crystal & symmetry & case & method & remark & result \\
\hline
IrAl & Pm-3m & vacancy-assisted Sc migration, Ir-site substitutional–vacancy pair, vacancy also on the Ir site & r2SCAN & not checked against measurements; the ideal crystal is unstable in this method; may not be converged with the cell's size & solute–vacancy binding enthalpy at 0 K (positive when the pair is bound) 0.34 eV \\
Ti$_{2}$AlN & P6$_{3}$/mmc & K substitutional on Al (KAl) & PBEsol on r²SCAN geometries & not checked against measurements & K impurity formation energy, referenced to bulk K and bulk Al 5.24 eV \\